Simulation summary

MgCuAs (space group P4/nmm, no. 129), antisite Cu on the Mg sublattice (Cu<sub>Mg</sub>) | HSE06 | (0/−1) thermodynamic transition level above the valence band edge: 0.00 eV | (0/−1) thermodynamic transition level below the conduction band edge: 0.23 eV
M-type lutetium tantalate (space group C2/c, no. 15), antisite Ta on the Lu sublattice (Ta<sub>Lu</sub>) | r2SCAN with HSE06 band edges | emission bandwidth at 300 K for hole capture by a center of charge +1: 0.64 eV